Simulation summary

rVV10 run on TiMo3Te8 (P-6m2) finished: volume = 27.0 Å3/atom